CuIn2S2Se2 [C2], neutral Se vacancy, 35-atom cell, from the pure elements by HSE06 (remark: doubtful: it includes the strain energy of another functional's geometry) -> formation energy -0.1 eV
calcium copper silicide (CaCu2Si) [P6_3/mmc], (10-10)-oriented surface, 3.5 Å film by HSE06 (remark: doubtful) -> near-Fermi-level density of states (DOS, window half-width ≈ 0.2 eV) 0.263 states/eV per atom
Ba4SbBiO [I4mm], S dopant on a Sb site, 1 in 5 by r2SCAN (remark: doubtful) -> substitution energy -0.6 eV
Ta-Mn-Co compound TaMn2Co3 [Cmmm], (010)-oriented surface, 6.2 Å film by PBEsol+SOC -> work function Φ 4.7 eV
scheelite-type strontium molybdate [I4_1/a], Sn dopant on a Mo site, 1 in 4 by HSE12 -> computed HOMO-LUMO energy gap ΔEHL 2.813 eV, cell spin magnetic moment 2 μB, largest atomic spin magnetic moment 0.742 μB
Ba2IrPt3Ge4 [P-4m2], neutral Pt interstitial, 30-atom cell, from the pure elements by r2SCAN -> formation energy 1.1 eV
Ba-In-Bi compound Ba2In3Bi2, thin film exposing the (100) face, about 12 Å thick (on the ordered crystal's own axes), with As for the outermost Bi by BEEF-vdW -> work function Φ 3.4 eV
MoVPtWSe8 [P2] by r2SCAN+rVV10 -> V/N 21 Å3/atom
SrSbO3 [R3] by r2SCAN -> ΔHf -2.2 eV per atom
YRuP [P-62m], neutral P vacancy (next to 3 Ru and 6 Y), 27-atom cell by vdW-DF3-opt1 -> near-Fermi-level density of states (DOS, window half-width ≈ 0.4 eV) 0.494 states/eV per atom
calcium yttrium zirconium phosphide (CaY2ZrP4) [P2/m], neutral Zr antisite on the Ca site, 32-atom cell by r2SCAN -> avg. 1NN radial relaxation around the defect (+ outward, − inward) -0.113 Å, displacement d_max of the most displaced host atom 0.126 Å
holmium dodecaboride(001) surface [Fm-3m], 7.4 Å film by r2SCAN -> surface energy σ 4.0 J m-2